Calculated properties

| formula | case | functional | remark | d$_{TS}$(Co-C), breaking bond [Å] | imaginary frequency of the transition state (magnitude, rigid slab) [cm^-1] | Q$_{ads}$^TS (Bader, net) [e] | ZPE correction to E$_a$,fwd [eV] |
|---|---|---|---|---|---|---|---|
| reaction Co(cyclo[CCHCHCHCH])(CO)2* → Co(CO)2* + cyclo[CCHCHCHCH]* on Co/Si-terminated CoSi2(110) | - | rev-vdW-DF2 | - | 3.38 | 66 | -1.48 | -0.04 |
| reaction CoCp2* → Co(Cp)* + (Cp)* on Co/Si-terminated CoSi(100) precovered with 5.1 CH3 per nm² | in-plane cell area 1.56 nm² | rev-vdW-DF2 | a lower path may have been missed; DFT didn't follow the whole path | 2.87 | 103 | -0.09 | -0.06 |